DFT results

When ReRu2 (#194) is calculated with r2SCAN, the atomic volume is 13.9 Å³/atom.

When LuZrN2 (R-3m) is calculated with PBEsol, the bulk elastic modulus is 229 GPa.

When Sr3AsFBr2 (#123) is calculated with HSE06, the conduction-band effective mass is 0.41 mₑ.

We ran r2SCAN on Sc4GaN5 (Immm) and found that its lowest zone-center optical phonon frequency (negative if imaginary) is 48.81 1/cm.

We ran HSEsol on MnTe2 (#194) (remark: not the ground state) and found that its maximum site-projected spin moment is 4.128 μB. In the lab, MnTe2 (pyrite, Pa-3) shows an ordered moment of 5 μB (for Mn).

We ran HSE06 on Ba2RhNbO6 (#225) and found that its atomic volume is 13.1 Å³/atom.

We ran HSE06 on RbAsCl3F (#1) and found that its lowest zone-center optical phonon frequency (negative if imaginary) is 39.10 1/cm.

We ran HSE06 on Ti6BAs2 (#189) (with the lattice vectors of Ti6BP2) and found that its calculated E_gap is 0.00 eV.

We ran HSE06 on Ag2CdSiSSe3 (#8) and found that its lowest zone-center optical phonon frequency (negative if imaginary) is 36.02 1/cm.

We ran r2SCAN on Ga5AlSb6 (P31m) (remark: without LO-TO splitting) and found that its highest phonon wavenumber at q = 0 (without LO–TO splitting) is 307 1/cm.

We ran PBEsol on Au2Ge2BiSb (#6) (-1% [001] uniaxial strain) (remark: without LO-TO splitting) and found that its highest phonon wavenumber at q = 0 (without LO–TO splitting) is 161 1/cm.

We ran optPBE-vdW on NaPS (#11) and found that its calculated E_gap is 0.34 eV.

We ran PBEsol on FeCu4S4 (I-42m) (+3% uniaxial strain along [001], other dimensions held) and found that its net magnetic moment μ is 0.44 μB per atom.

When ordered Cd0.75Zn0.25S (#121) is calculated with Stillinger-Weber (force field) (remark: without LO-TO splitting), the highest phonon wavenumber at q = 0 (without LO–TO splitting) is 426 1/cm.

We ran PBEsol+D3(BJ) on ordered CuBr1.5Cl0.5 (#6) (with the lattice vectors of Ag2Br3Cl) and found that its net magnetic moment μ is 0.15 μB per atom.

We ran PET-OMat-S (machine-learned potential) on CoPdNi4 (#10) and found that its highest Γ-point phonon frequency of the simulation cell is 281.3 1/cm and its mixing energy relative to CoNi2 and PdNi2 in the I4/mmm structure is 28.23 meV/atom.

When Sn2OH2 (C2/m) is calculated with rVV10, the formation energy is -0.35 eV per atom.

When LaRhGa3 (#107) is calculated with r2SCAN+rVV10+SOC, the atomic volume is 19.5 Å³/atom.

We ran PET-OMat-S (machine-learned potential) on Rh2AgIn (#123) and found that its arithmetic mean of the Voigt and Reuss shear moduli is 42.66 GPa, its isotropic Young's modulus in the Voigt–Reuss–Hill (VRH) scheme is 116.3 GPa, its stiffness matrix element C11 is 162.2 GPa, its stiffness matrix element C12 is 141.3 GPa, its stiffness matrix element C13 is 127.0 GPa and its stiffness matrix element C33 is 161.3 GPa.

When BaRa3F8 (Pm-3m) is calculated with PBEsol, the bulk elastic modulus is 58 GPa.

When BaSrAlGa3O8 (P3) is calculated with PBEsol+D3 (remark: doubtful: it includes the strain energy of another functional's geometry), the formation energy is -2.56 eV per atom.

When BaCd2S3 (#71) is calculated with HSEsol, the calculated direct gap Eg,dir is 1.807 eV.

We ran HLE16 on Au4Se4IBr3 (#1) and found that its calculated E_gap is 0.37 eV.

We ran SCAN+rVV10 on Rb4HIBr2 (#10) (remark: doubtful) and found that its hole effective mass (harmonic mean over directions) is 6.760 mₑ.